Computed values

SiF adsorbed on Ru/Si-terminated CsCl-type RuSi(110)
functional: rev-vdW-DF2
net Bader charge of the adsorbate: 0.46 e
ΔΦ (after minus before adsorption) at one adsorbate per 0.97 nm²: 0.09 eV
upper end of the adsorbate's harmonic vibrational spectrum: 878 cm⁻¹

interstitial H at the coincidence interface of tetragonal MoSi2(110) with Ti(0001), A = 0.71 nm² per solute, coincidence lattice of 4:9 surface meshes, azimuthal rotation 0.1°, Ti strained by 2.8% and 2.5%
functional: DFT (r2SCAN)
remark: not checked against measurements; an idealized interface, with no sites tried inside the Ti; the conductor would break within itself first
free-surface segregation energy (interstitial, bulk MoSi2 reference, solute on the MoSi2 fracture face, negative = binding): -1.53 eV

substrate-free HfO2 film 7 cation layers thick, cut parallel to the (-101) plane of the monoclinic P21/c crystal, no adsorbates
functional: r2SCAN+rVV10
remark: this method missed its lab check
percentage change from bulk in the separation of cation layers 1 and 2 (labelled from the surface inwards, mean of upper and lower faces): -9.4 %
percentage change from bulk in the separation of cation layers 2 and 3 (labelled from the surface inwards, mean of upper and lower faces): -1.2 %
percentage change from bulk in the separation of cation layers 3 and 4 (labelled from the surface inwards, mean of upper and lower faces): 0.2 %

NiAl (Pm-3m), Mg migration by the vacancy mechanism, on Al's site, paired with a vacancy of Al
functional: DFT (r2SCAN)
remark: not checked against measurements
Eb(solute–vacancy), with Eb > 0 for attraction: 0.11 eV

H interstitial in amorphous In-Ga-Zn-O (In:Ga:Zn = 1:3:2), in charge state +1, bonded as H–O(Ga)2(In) with O–Ga 1.99, 2.00 Å and O–In 2.44 Å, next O 2.67 Å from H
functional: DFT (r2SCAN)
remark: a learned potential made the glass; this method's wavenumbers just missed their lab check
harmonic vibrational frequency of the O-H stretch: 3691 cm⁻¹
O–H bond distance: 0.970 Å
Bader charge of the hydrogen atom: 0.59 e

clean Si0.25Ge0.75(001)-2×1, band of the Si-Si stretch of SiH bonded to two Cl and Si (mixed with the motion of the slab's own bonds; symmetric Si-Cl stretch of Cl bonded to Si; one mode per cell) at the reacting site after the step SiH2Cl2(g) → SiHCl2* + H* (at the two atoms of one dimer (bare Si and bare Si)), 2.5 nm² cell
functional: rev-vdW-DF2
remark: the product may have lower forms
ω_harm: 430 cm⁻¹

atomic O adsorbed on 4H-SiC(0001), with one OH on each top Si atom, surface concentration 1.02E14 cm-2
functional: RPBE-D3//r2SCAN+rVV10
remark: not checked against measurements; an idealized termination; at best metastable, as a reacted form is lower in r2SCAN+rVV10
adsorption energy (negative if bound): -0.51 eV
E_ads (vs. ½ O2): 2.38 eV

fcc gold, point defect Co_Au
functional: DFT (r2SCAN)
remark: the same calculation in PBEsol missed its lab check
diagonal component of the isotropic elastic dipole tensor, P11 = P22 = P33 (positive for lattice expansion): -4.1 eV